Calculated properties

rhombohedral KFeF6 [R-3], at the lattice parameters of KOsF6 / HSE06 (remark: doubtful: the result may have an error that comes from the set-up or the analysis) / onset of strong absorption (10 per μm): 3.998 eV / reflectance at 589 nm: 7.002 % / refractive index at 589 nm: 1.720 / extinction coefficient at 589 nm: 0.000 / refractive index at 193 nm: 1.672 / extinction coefficient at 193 nm: 0.500
PbWO4 [I41/amd] / LAK / hole mass (harmonic mean over directions): 0.767 m_e
orthorhombic TaNb2VN4 [Pmm2] / WC / calculated band gap: 0.00 eV
RuIr [P-3m1], -2% biaxial strain in the (0001) plane / r2SCAN / volume: 13.6 Å³ per atom
orthorhombic NbW3Se8 [Imm2] / rev-vdW-DF2 / density of states within about 0.4 eV of the Fermi level: 0.314 states/eV per atom
hexagonal TlCuSe [P63/mmc] / BEEF-vdW / volume: 25.6 Å³ per atom
cubic Co3NiAl4 [Im-3m] / r2SCAN / net magnetic moment: 0.21 μB per atom
C17H10N5O8S4 [P-1] / mTASK (remark: doubtful) / mean electron effective mass: 6.21 electron masses